Crystal & Space group & Functional & Result \\
\hline
Ba$_{2}$TeSe$_{5}$ & #8 & r2SCAN+rVV10 & hole mass parallel to the c-axis 0.19 mₑ; hole effective mass along the b axis 0.27 mₑ; hole effective mass along a* 3.5 mₑ \\
C$_{16}$H$_{14}$N$_{4}$OS & #2 & r2SCAN+rVV10 & hole mass along an axis tilted 4° from [110] 2.8 mₑ; hole mass along an axis tilted 22° from [1$\bar{1}$0] 29 mₑ; effective mass of holes at 12° to the c-axis 43 mₑ \\
1T-PtS2 & P-3m1 & r2SCAN+rVV10 & ab-plane hole mass 0.81 mₑ; hole mass parallel to the c-axis 0.74 mₑ \\
K$_{2}$ReO$_{3}$ & #193 & DFT-r2SCAN & ab-plane hole mass 8.0 mₑ; hole mass parallel to the c-axis 9.7 mₑ \\
magnesium formate dihydrate & #61 & r2SCAN+rVV10 & hole effective mass along the b axis 2.5 mₑ; hole mass parallel to the c-axis 11 mₑ; hole mass along the a-axis 24 mₑ \\
YbCoB5O10 & P2_1/c & r2SCAN+U & hole effective mass along the b axis 28 mₑ; effective mass of holes at 9° to the c-axis 33 mₑ \\
Rb$_{2}$Ni(H$_{2}$P$_{2}$O$_{7}$)$_{2}$·2H$_{2}$O & #2 & r2SCAN+U & hole mass along an axis tilted 16° from [011] 7.2 mₑ; hole mass along an axis tilted 19° from [01$\bar{1}$] 9.3 mₑ \\
Cd$_{2}$SiF$_{8}$ & #12 & DFT-r2SCAN & hole mass parallel to the c-axis 1.0 mₑ; hole effective mass along a* 32 mₑ \\
Na2RaFeV2O8 & C2/m & r2SCAN+U & hole mass along the a-axis 1.9 mₑ; hole effective mass along the b axis 4.3 mₑ; hole mass parallel to the c-axis 9.2 mₑ \\
Rb$_{2}$TeSe$_{2}$ & #36 & r2SCAN+rVV10 & hole mass parallel to the c-axis 1.0 mₑ; hole mass along the a-axis 1.2 mₑ; hole effective mass along the b axis 2.0 mₑ \\
Cs$_{2}$CoPt$_{2}$Se$_{4}$ & #69 & r2SCAN+rVV10 & hole effective mass along the b axis 6.3 mₑ; hole mass along the a-axis 12 mₑ \\
Lu$_{2}$CuO$_{4}$ & #139 & DFT-r2SCAN & ab-plane hole mass 0.32 mₑ \\
SrCu$_{2}$S$_{2}$ & #62 & DFT-r2SCAN & hole effective mass along the b axis 0.38 mₑ; hole mass parallel to the c-axis 2.3 mₑ; hole mass along the a-axis 2.3 mₑ \\
C$_{26}$H$_{30}$Cl$_{2}$F$_{2}$N$_{4}$O$_{2}$Pd & #2 & r2SCAN+rVV10 & hole mass along the a-axis 4.9 mₑ \\
SrLaON & #51 & DFT-r2SCAN & hole mass along the a-axis 0.24 mₑ; hole effective mass along the b axis 7.3 mₑ \\
Ba2PoO & P4/nmm & r2SCAN+rVV10 & ab-plane hole mass 2.6 mₑ; hole mass parallel to the c-axis 0.37 mₑ \\
K$_{2}$Ni(CO$_{3}$)$_{2}$·4H$_{2}$O & #14 & r2SCAN+U+rVV10 & hole effective mass along the b axis 6.9 mₑ \\
C$_{10}$H$_{9}$N$_{3}$O$_{3}$ & #2 & r2SCAN+rVV10 & hole mass along an axis tilted 14° from [01$\bar{1}$] 5.0 mₑ; effective mass of holes at 11° to the a-axis 30 mₑ \\
Rb$_{3}$GdF$_{6}$ & #12 & DFT-r2SCAN & m* of holes at 5° from the normal to (100) 16 mₑ; effective mass of holes at 5° to the c-axis 39 mₑ; hole effective mass along the b axis 40 mₑ \\
Cs$_{2}$PBr$_{5}$ & #107 & r2SCAN+rVV10 & ab-plane hole mass 1.3 mₑ \\
K$_{2}$TlUSe$_{4}$ & #10 & r2SCAN+rVV10 & hole eff. mass (7° from ab-plane normal) 0.64 mₑ; hole effective mass along the b axis 1.5 mₑ; effective mass of holes at 7° to the a-axis 4.5 mₑ \\
Cs4K3NaCl8 & R-3m & r2SCAN+rVV10 & ab-plane hole mass 6.9 mₑ; hole mass parallel to the c-axis 5.1 mₑ \\
CsGd2CuTeS3 & Cmcm & r2SCAN+rVV10 & hole mass along the a-axis 1.3 mₑ; hole mass parallel to the c-axis 2.7 mₑ; hole effective mass along the b axis 7.5 mₑ \\
Na$_{2}$CaCuBr$_{5}$ & #36 & r2SCAN+rVV10 & hole mass along the a-axis 1.5 mₑ; hole mass parallel to the c-axis 4.8 mₑ \\